formula; symmetry; method; hole conductivity effective mass (directional harmonic mean) [m_0]
Hg2SnF6; P-31m; PBE+D3; 0.856